Simulation summary

Q: What does DFT-r2SCAN give for ThIr5 (space group P6/mmm) (remark: metallic, and in good metals electrons carry most of the heat)?
A: The bulk over shear modulus is 2.55, the longitudinal sound speed is 4.64 km/s, the transverse sound speed is 2.36 km/s, the mean sound speed is 2.64 km/s, the Debye temperature is 302 K and the minimum lattice thermal conductivity is 0.77 W/(m K).

Q: What does DFT-r2SCAN give for triclinic BiPd2O4 (space group P-1, triclinic)?
A: The formation energy is -0.9 eV per atom.

Task: estimate the r²SCAN+U result for triclinic Bi2MnFeO6 (space group P1, triclinic).
Answer: elastic constant (C45) -0.5 GPa, elastic constant (C46) 3.0 GPa and elastic constant (C56) 5.6 GPa

Q: What does r²SCAN shifted to the HSE06 gap give for monoclinic Ba(IO3)2·H2O (space group C2/c, monoclinic)?
A: The refractive index at long wavelengths is 1.84, the electronic permittivity is 3.40, the refractive index at 589 nm is 1.88, the birefringence at long wavelengths is 0.121, the birefringence at 589 nm is 0.133 and the Abbe number is 32.

Task: estimate the DFT-r2SCAN result for orthorhombic BaPtCd2 (space group Cmcm, orthorhombic).
Answer: nearest neighbours (Pt–Cd) 2.84 Å and nearest neighbours (Ba–Pt) 3.14 Å

Q: What does DFT-r2SCAN give for tetragonal Cu2InAlS4 (space group I-42m, tetragonal)?
A: The quadrupole coupling size (In) is 79.2 MHz, the highest NQR line (In) is 13.2 MHz, the field gradient Vzz (Al) is -0.26 ×10²¹ V/m², the field gradient's asymmetry (Al) is 0.00, the quadrupole coupling size (Al) is 0.928 MHz and the highest NQR line (Al) is 0.278 MHz.

Task: estimate the r²SCAN+U+rVV10 result for monoclinic Cd2FeI6 (space group C2/m, monoclinic).
Answer: formation energy -0.6 eV per atom

Task: estimate the r²SCAN+rVV10 result for emplectite BiCuS2.
Answer: quadrupole coupling size (Cu) 1.21 MHz and highest NQR line (Cu) 0.618 MHz

Q: What does r²SCAN+rVV10 give for monoclinic Cu2MgTe3 (space group P21/m, monoclinic)?
A: The formation energy is -0.3 eV per atom.

Q: What does r²SCAN+rVV10 give for trigonal Bi4SiTe7 (space group P-3m1, trigonal)?
A: The electron density of states mass is 1.0 m_e, the effective density of conduction states at 300 K is 2.5e+19 per cm³, the distance to the next conduction band is 0.01 eV, the hole mass is 0.45 m_e, the hole density of states mass is 0.77 m_e and the effective density of valence states at 300 K is 1.7e+19 per cm³.

Task: estimate the DFT-r2SCAN result for tetragonal SrRuO4 (space group I41/amd, tetragonal).
Answer: nearest neighbours (Ru–O) 1.77 Å and nearest neighbours (Sr–O) 2.53 Å

Q: What does DFT-r2SCAN give for monoclinic Rh2IrSe6 (space group C2/m, monoclinic)?
A: The elastic constant (C11) is 232 GPa, the elastic constant (C12) is 77.1 GPa, the elastic constant (C13) is 75.9 GPa, the elastic constant (C22) is 206 GPa, the elastic constant (C23) is 71.3 GPa and the elastic constant (C33) is 133 GPa.

Task: estimate the DFT-r2SCAN result for rhombohedral Ag4ZnAl2 (space group R-3m, rhombohedral).
Answer: absorption of a small sphere in water (400 to 700 nm) 21 μm²/μm³ and absorption of a small sphere in water (700 to 1350 nm) 1.7 μm²/μm³

Q: What does DFT-r2SCAN give for NaYb(BH4)4 (space group C2/c)?
A: The sizes of spin moments (with spin-orbit coupling, Yb) is 0.83 μB and the net spin moment (with spin-orbit coupling) is 0.92 μB per formula unit.

Task: estimate the r²SCAN+rVV10 result for triclinic C9H7Cl2NO (space group P-1, triclinic).
Answer: electron mass (at 5° from b) 1.9 m_e, electron mass (at 13° from a) 3.1 m_e and electron mass (at 14° from the normal to the ab plane) 6.1 m_e

Q: What does DFT-r2SCAN give for BaYInO4 (space group P21/c)?
A: The elastic constant (C44) is 49.1 GPa, the elastic constant (C55) is 68.3 GPa, the elastic constant (C66) is 42.8 GPa, the elastic constant (C15) is -15.6 GPa, the elastic constant (C25) is -8.2 GPa and the elastic constant (C35) is 8.5 GPa.

Q: What does DFT-r2SCAN give for Cu2Au4Zn3 (space group C2/m)?
A: The plasma frequency is 7.61 eV, the rms Fermi velocity is 11.0 ×10⁵ m/s, the resistivity times mean free path is 9.97 ×10⁻¹⁶ Ω m², the lowest plasma frequency is 6.89 eV, the highest plasma frequency is 8.46 eV and the resistivity times mean free path along best axis is 8.19 ×10⁻¹⁶ Ω m².

Q: What does DFT-r2SCAN give for tetragonal ZrTi5Zn4 (space group P4/mmm, tetragonal)?
A: The plasma frequency is 2.39 eV, the rms Fermi velocity is 2.62 ×10⁵ m/s, the resistivity times mean free path is 24.9 ×10⁻¹⁶ Ω m², the lowest plasma frequency is 1.00 eV, the highest plasma frequency is 2.84 eV and the resistivity times mean free path along best axis is 18.1 ×10⁻¹⁶ Ω m².

Q: What does r²SCAN+U shifted to the HSE06 gap give for K6Co2O7 (space group P21/c)?
A: The onset of direct absorption at 1 per μm is 3.23 eV, the calculated onset above band gap is 0.00 eV, the onset of direct absorption at 10 per μm is 3.27 eV, the direct absorption at 589 nm is 0.00 per μm and the efficiency of an ideal solar cell 0.5 μm thick by direct absorption is 2.5 %.

Q: What does DFT-r2SCAN give for hexagonal Ta2Fe3Sn (space group P63/mmc, hexagonal)?
A: The bulk modulus is 168 GPa.

Experiment gives CoTe2 (Pnnm) a density of 8 g/cm³ (marcasite, from X-ray cell).
Task: estimate the DFT-r2SCAN result for orthorhombic CoTe2 (space group Pnnm).
Answer: shear modulus 45.1 GPa, Young's modulus 113 GPa, Poisson ratio 0.25, density 7.77 g/cm³, hydrostatic bulk modulus 75.1 GPa and universal anisotropy index 0.10

Q: What does r²SCAN+U give for monoclinic Ba2CaCuNi2F14 (space group Cc, monoclinic)?
A: The net magnetic moment is 0.1 μB per atom.

Q: What does DFT-r2SCAN give for tetragonal La2Ir3ZnSn4 (space group P-4m2, tetragonal)?
A: The wavelength (dip in reflectance) is 430 nm and the reflectance (dip in reflectance) is 37 %.

Task: estimate the DFT-HSE06 result for tetragonal K2MgCdSb2 (space group P-4m2, tetragonal).
Answer: calculated least direct gap 1.08 eV, calculated band gap with spin-orbit coupling 0.86 eV and calculated least direct gap with spin-orbit coupling 0.86 eV